First-principles data

With r2SCAN+rVV10, we obtain for monoclinic Cs5ClF4 (space group C2/m) a formation energy relative to the convex hull of 34 meV per atom, an E_coh per atom of 3.64 eV/atom and a density of 4.46 g/cc.